Simulation summary

r²SCAN, with independent particles run on Nd2BiSb (R-3m) finished: film extinction coefficient at 248 nm = 2.43, real part of the film's complex refractive index at 248 nm = 1.98
PBEsol, with HSE06's band energies run on CdZnGe2P4 (I-4) finished: relative contribution of acoustic modes to the resistivity of holes, to the nearest 5% = 15 %, hole momentum relaxation time = 80 fs, c-axis hole mobility (tetragonal, trigonal or hexagonal crystal) = 340 cm²/(V s), hole mobility along the highest-mobility axis (full matrix elements) = 340 cm²/(V s), thermopower magnitude at a hole density of 10¹⁸ cm⁻³ from the same model = 410 μV/K, density of states effective mass m*d of holes from HSE06 bands = 0.62 m_e